DFT results

## Pt5SnSi in P4/mmm
r2SCAN results
enthalpy of formation: -0.57 eV per atom

## Os<sub>3</sub>Ga<sub>2</sub>Ge<sub>3</sub> in P-1, No. 2
r2SCAN results
volume: 15.3 Å^3/atom

## LaAgAu in Pnma, No. 62
r2SCAN results
ρ: 10.17 g/cc
signed distance to the hull of all other phases (positive above): -15 meV per atom
atomization energy per atom: 4.04 eV per atom
electronic density of states at the Fermi level N(E<sub>F</sub>): 0.61 per eV per atom

## PtGe<sub>2</sub>O<sub>6</sub> in P4<sub>2</sub>/mnm, No. 136
HSE06 results
calculated smallest direct band-gap energy E<sub>g</sub>,dir: 3.46 eV